Computed values

r2SCAN+U gives V₃TaHf₂O₁₄ (R3̄) a mass per unit volume of 4.26 g/cm³ and a formation energy ΔEcp relative to the most competing phases of 49 meV per atom.

r2SCAN predicts that NbGdO₄ (I4₁/amd) has a mass per unit volume of 5.78 g/cm³, a formation energy ΔEcp relative to the most competing phases of 111 meV per atom and an E_coh of 6.94 eV/atom.

r2SCAN predicts that KZr2RhIr3PdAl2SbAs (P3m1) has a mass per unit volume of 9.07 g/cm³, an E_coh of 5.54 eV/atom and a total density of states (TDOS) at EF of 0.175 per eV per atom.

r2SCAN predicts that Mo2Sn30Ge15Si15Bi2 (P1) has a mass per unit volume of 5.17 g/cm³, a formation energy ΔEcp relative to the most competing phases of 253 meV per atom and an E_coh of 3.57 eV/atom.

r2SCAN gives Al₈Y₃Ca (R3m) a mass per unit volume of 3.55 g/cm³, a formation energy ΔEcp relative to the most competing phases of 10 meV per atom, an E_coh of 4.12 eV/atom and a total density of states (TDOS) at EF of 0.65 per eV per atom.

r2SCAN predicts that ordered Na₀.₅Li₂.₅Ga₄SbTe₆ (P1) has a mass per unit volume of 4.68 g/cm³, a formation energy ΔEcp relative to the most competing phases of 16 meV per atom and an E_coh of 2.94 eV/atom.

r2SCAN gives HfC₂N₄ (Pbcn) a mass per unit volume of 3.80 g/cm³, a formation energy ΔEcp relative to the most competing phases of 24 meV per atom and an E_coh of 6.46 eV/atom.

r2SCAN gives Co₂Ge₃ (P3̄m1) a mass per unit volume of 8.22 g/cm³, a formation energy ΔEcp relative to the most competing phases of 145 meV per atom, an E_coh of 4.16 eV/atom and a total density of states (TDOS) at EF of 0.51 per eV per atom.

r2SCAN+U gives TiSi₂O₆ (C2) a mass per unit volume of 2.58 g/cm³.

r2SCAN gives Sc2NiGa2 (Amm2) a mass per unit volume of 5.61 g/cm³, a formation energy ΔEcp relative to the most competing phases of 55 meV per atom, an E_coh of 4.31 eV/atom and a total density of states (TDOS) at EF of 0.58 per eV per atom.

r2SCAN gives VHg₂TlLi₂K₂S₈ (P222) a mass per unit volume of 4.09 g/cm³, a formation energy ΔEcp relative to the most competing phases of 63 meV per atom and an E_coh of 3.13 eV/atom.

r2SCAN predicts that NiPr₂BaO₅ (P4/mbm) has a mass per unit volume of 7.05 g/cm³ and a formation energy ΔEcp relative to the most competing phases of -36 meV per atom.

r2SCAN gives YLa₃S₆ (C2/m) a mass per unit volume of 3.90 g/cm³, a formation energy ΔEcp relative to the most competing phases of 129 meV per atom and an E_coh of 5.73 eV/atom.

r2SCAN predicts that Ga₁₃V₄₂BC₁₄ (Amm2) (non-spin-polarized) has a mass per unit volume of 6.46 g/cm³, an E_coh of 5.43 eV/atom and a total density of states (TDOS) at EF of 0.513 per eV per atom.

PBEsol predicts that Cu₁₀Pt₁₃Na₁₀Cs₂ (C2/m) has a mass per unit volume of 9.22 g/cm³, a formation energy ΔEcp relative to the most competing phases of 44 meV per atom and a total density of states (TDOS) at EF of 0.30 per eV per atom.

r2SCAN+rVV10 gives Zn₄SrS₅ (P2₁3) a mass per unit volume of 4.07 g/cm³, a formation energy ΔEcp relative to the most competing phases of 87 meV per atom and an E_coh of 3.60 eV/atom.

r2SCAN+rVV10 gives Zr₃ScCsN₅ (R3m) a mass per unit volume of 6.23 g/cm³, a formation energy ΔEcp relative to the most competing phases of 18 meV per atom, an E_coh of 6.44 eV/atom and a total density of states (TDOS) at EF of 0.13 per eV per atom.

r2SCAN gives Ni₃P₂ (Cmcm) a mass per unit volume of 6.38 g/cm³, an E_coh of 4.57 eV/atom and a total density of states (TDOS) at EF of 0.559 per eV per atom.

r2SCAN gives Zn3In36CrN40 (Pm) a mass per unit volume of 6.69 g/cm³ and an E_coh of 3.65 eV/atom.

r2SCAN predicts that Al₂In₂Sc₆Y₂Ba₂O₃ (I4/mmm) has a mass per unit volume of 4.60 g/cm³, a formation energy ΔEcp relative to the most competing phases of 89 meV per atom, an E_coh of 4.73 eV/atom and a total density of states (TDOS) at EF of 0.28 per eV per atom.

r2SCAN+rVV10 gives HfMgAc₂Se₆ (P2₁/c) a mass per unit volume of 7.05 g/cm³, a formation energy ΔEcp relative to the most competing phases of -5 meV per atom and an E_coh of 5.22 eV/atom.

r2SCAN predicts that Sc₈CN₃ (R3̄m) has a mass per unit volume of 3.50 g/cm³, a formation energy ΔEcp relative to the most competing phases of 25 meV per atom, an E_coh of 5.74 eV/atom and a total density of states (TDOS) at EF of 0.59 per eV per atom.

r2SCAN+rVV10 gives Eu₄La₅Ca₂K (P3̄m1) a mass per unit volume of 4.79 g/cm³, a formation energy ΔEcp relative to the most competing phases of 36 meV per atom, an E_coh of 2.97 eV/atom and a total density of states (TDOS) at EF of 1.09 per eV per atom.

r2SCAN predicts that Ti₃BO (Cmcm) has a mass per unit volume of 4.94 g/cm³, a formation energy ΔEcp relative to the most competing phases of 18 meV per atom, an E_coh of 6.15 eV/atom and a total density of states (TDOS) at EF of 0.62 per eV per atom.